| Crystal | Case | Method | Remark | Result |
|---|---|---|---|---|
| dissociation of adsorbed CH2CHNCH2 into CH2CNCH2* and H* on Si-terminated NiSi2(111) | - | rev-vdW-DF2 | - | C-H distance in the transition state (breaking bond) 1.77 Å; magnitude of the transition state's imaginary frequency (rigid slab) 679 cm-1; net Bader charge on the adsorbate in the transition state -1.25 e; zero-point correction to the forward barrier -0.18 eV |
| the reaction cyclo[CH2CH2CH2CHCH]* → cyclo[CH2CH2CHCHCH]* + H* on Si-terminated Mo3Si(110) | - | rev-vdW-DF2 | - | C-H distance in the transition state (breaking bond) 1.71 Å; magnitude of the transition state's imaginary frequency (rigid slab) 712 cm-1; net Bader charge on the adsorbate in the transition state -0.90 e; zero-point correction to the forward barrier -0.17 eV |
| the reaction CHNH* → CNH* + H* on Ni/Si-terminated NiSi(010) (axes b < a < c) | - | rev-vdW-DF2 | - | C-H distance in the transition state (breaking bond) 1.69 Å; magnitude of the transition state's imaginary frequency (rigid slab) 946 cm-1; net Bader charge on the adsorbate in the transition state -1.58 e; zero-point correction to the forward barrier -0.17 eV |
| loss of one H atom from adsorbed CH3NHCH2 to the Al/Co-terminated CoAl(110) surface, leaving CH3NHCH* and H* | - | rev-vdW-DF2 | - | C-H distance in the transition state (breaking bond) 1.61 Å; magnitude of the transition state's imaginary frequency (rigid slab) 717 cm-1; net Bader charge on the adsorbate in the transition state -0.68 e; zero-point correction to the forward barrier -0.12 eV |
| the reaction CH3NH* → CH2NH* + H* on Si-terminated CoSi2(111) | - | rev-vdW-DF2 | - | C-H distance in the transition state (breaking bond) 1.80 Å; magnitude of the transition state's imaginary frequency (rigid slab) 494 cm-1; net Bader charge on the adsorbate in the transition state -0.81 e; zero-point correction to the forward barrier -0.18 eV |
| CHNH(ads) → CNH(ads) + H(ads) on Ni-terminated δ-Ni2Si(100) (axes b < a < c) | - | rev-vdW-DF2 | - | C-H distance in the transition state (breaking bond) 1.56 Å; magnitude of the transition state's imaginary frequency (rigid slab) 576 cm-1; net Bader charge on the adsorbate in the transition state -0.26 e; zero-point correction to the forward barrier -0.19 eV |
| reaction Ru(EtCp)* → Ru(cyclo[C(CH2CH2)CHCHCHCH])* + H* on Ru(10-11) | - | rev-vdW-DF2 | - | C-H distance in the transition state (breaking bond) 1.54 Å; magnitude of the transition state's imaginary frequency (rigid slab) 908 cm-1; net Bader charge on the adsorbate in the transition state -0.07 e; zero-point correction to the forward barrier -0.14 eV |
| the reaction Ni(CH2CHCH2)(Cp)* → Ni(cyclo[CCHCHCHCH])(CH2CHCH2)* + H* on Al/Ni-terminated NiAl(110) precovered with 3.2 I per nm² | 0.94 nm² cell | rev-vdW-DF2 | - | C-H distance in the transition state (breaking bond) 1.59 Å; magnitude of the transition state's imaginary frequency (rigid slab) 953 cm-1; net Bader charge on the adsorbate in the transition state -0.33 e; zero-point correction to the forward barrier -0.18 eV |
| the reaction CH3CH2CH2CH2* → CH3CH2CH2CH* + H* on Co/Si-terminated CoSi(100) | - | rev-vdW-DF2 | - | C-H distance in the transition state (breaking bond) 1.80 Å; magnitude of the transition state's imaginary frequency (rigid slab) 488 cm-1; net Bader charge on the adsorbate in the transition state -0.83 e; zero-point correction to the forward barrier -0.10 eV |
| loss of one H atom from adsorbed CHCHCHCHCCHC to the Rh(111) surface, leaving CCHCHCHCCHC* and H* | - | rev-vdW-DF2 | - | C-H distance in the transition state (breaking bond) 1.55 Å; magnitude of the transition state's imaginary frequency (rigid slab) 772 cm-1; net Bader charge on the adsorbate in the transition state -0.76 e; zero-point correction to the forward barrier -0.12 eV |
| reaction CH2CH(O)CHC* + O* → CHCH(O)CHC* + OH* on the Ir(111) surface | - | rev-vdW-DF2 | a much lower path may exist | C-H distance in the transition state (breaking bond) 1.32 Å; H-O distance in the transition state (forming bond) 1.26 Å; magnitude of the transition state's imaginary frequency (rigid slab) 1286 cm-1; net Bader charge on the adsorbate in the transition state -1.27 e; zero-point correction to the forward barrier -0.16 eV |
| dissociation of adsorbed Ti(C2H5)F3 into Ti(C2H4)F3* and H* on Al-terminated Al3Ti(110) | - | rev-vdW-DF2 | the barrier may be too low, as DFT didn't follow the whole path | C-H distance in the transition state (breaking bond) 1.55 Å; magnitude of the transition state's imaginary frequency (rigid slab) 560 cm-1; net Bader charge on the adsorbate in the transition state -1.66 e; zero-point correction to the forward barrier -0.12 eV |
| the reaction cyclo[CH2CH2CH2CHCH]* → cyclo[CH2CH2CHCHCH]* + H* on Ni(111) | - | rev-vdW-DF2 | - | C-H distance in the transition state (breaking bond) 1.48 Å; magnitude of the transition state's imaginary frequency (rigid slab) 870 cm-1; net Bader charge on the adsorbate in the transition state -0.24 e; zero-point correction to the forward barrier -0.16 eV |
| decomposition Ir(CH2CHCH2)3* → Ir(CH2CHCH2)2(CH2CHCH)* + H* over Si-terminated IrSi(011), indexed with b < a < c | - | rev-vdW-DF2 | - | C-H distance in the transition state (breaking bond) 1.55 Å; magnitude of the transition state's imaginary frequency (rigid slab) 748 cm-1; net Bader charge on the adsorbate in the transition state -0.80 e; zero-point correction to the forward barrier -0.16 eV |
| the reaction CH3NCH2* → CH2NCH2* + H* on Mo/N-terminated β-Mo2N(001) | - | rev-vdW-DF2 | - | C-H distance in the transition state (breaking bond) 1.56 Å; magnitude of the transition state's imaginary frequency (rigid slab) 854 cm-1; net Bader charge on the adsorbate in the transition state -0.94 e; zero-point correction to the forward barrier -0.13 eV |
| CH3NH* dissociation to CH2NH* + H* over Si-terminated TiSi(210) (lattice constants b < c < a) | - | rev-vdW-DF2 | - | C-H distance in the transition state (breaking bond) 1.69 Å; magnitude of the transition state's imaginary frequency (rigid slab) 865 cm-1; net Bader charge on the adsorbate in the transition state -1.14 e; zero-point correction to the forward barrier -0.19 eV |
| the reaction ScCp2* → Sc(cyclo[CCHCHCHCH])(Cp)* + H* on Al/Sc-terminated Al3Sc(111) | - | rev-vdW-DF2 | - | C-H distance in the transition state (breaking bond) 1.35 Å; magnitude of the transition state's imaginary frequency (rigid slab) 809 cm-1; net Bader charge on the adsorbate in the transition state -0.56 e; zero-point correction to the forward barrier -0.19 eV |
| loss of one H atom from adsorbed CH2CH to the N/Ti-terminated TiN(100) surface, leaving CH2C* and H* | - | rev-vdW-DF2 | - | C-H distance in the transition state (breaking bond) 1.78 Å; magnitude of the transition state's imaginary frequency (rigid slab) 699 cm-1; net Bader charge on the adsorbate in the transition state -0.57 e; zero-point correction to the forward barrier -0.12 eV |
| loss of one H atom from adsorbed CHCHCHC to the Co(0001) surface, leaving CCHCHC* and H* | - | rev-vdW-DF2 | - | C-H distance in the transition state (breaking bond) 1.66 Å; magnitude of the transition state's imaginary frequency (rigid slab) 767 cm-1; net Bader charge on the adsorbate in the transition state -1.03 e; zero-point correction to the forward barrier -0.12 eV |
| reaction MoCp(CO)2(NO)* + O* → Mo(cyclo[CCHCHCHCH])(CO)2(NO)* + OH* on Mo(321) | - | rev-vdW-DF2 | - | C-H distance in the transition state (breaking bond) 1.50 Å; H-O distance in the transition state (forming bond) 1.14 Å; magnitude of the transition state's imaginary frequency (rigid slab) 911 cm-1; net Bader charge on the adsorbate in the transition state -4.38 e; zero-point correction to the forward barrier -0.17 eV |
| the reaction EtCpH* → (EtCp)* + H* on Ru/Si-terminated CsCl-type RuSi(110) | EtCpH: 1-ethylcyclopentadiene | rev-vdW-DF2 | - | C-H distance in the transition state (breaking bond) 1.54 Å; magnitude of the transition state's imaginary frequency (rigid slab) 1080 cm-1; net Bader charge on the adsorbate in the transition state -0.27 e; zero-point correction to the forward barrier -0.22 eV |
| loss of one H atom from adsorbed CH3N(CH2)CH3 to the Al/Rh-terminated RhAl(110) surface, leaving CH3N(CH2)CH2* and H* | - | rev-vdW-DF2 | - | C-H distance in the transition state (breaking bond) 1.58 Å; magnitude of the transition state's imaginary frequency (rigid slab) 861 cm-1; net Bader charge on the adsorbate in the transition state -0.52 e; zero-point correction to the forward barrier -0.15 eV |
| dissociation of adsorbed CHNH into CNH* and H* on Si-terminated Mo5Si3(110) | - | rev-vdW-DF2 | the barrier may be too low, as DFT didn't follow the whole path; a much lower path may exist | C-H distance in the transition state (breaking bond) 1.84 Å; magnitude of the transition state's imaginary frequency (rigid slab) 110 cm-1; net Bader charge on the adsorbate in the transition state -0.52 e; zero-point correction to the forward barrier -0.20 eV |
| the reaction CH3NH2* → CH2NH2* + H* on Si-terminated TaSi2(10-12) | - | rev-vdW-DF2 | - | C-H distance in the transition state (breaking bond) 1.53 Å; magnitude of the transition state's imaginary frequency (rigid slab) 1129 cm-1; net Bader charge on the adsorbate in the transition state -0.51 e; zero-point correction to the forward barrier -0.18 eV |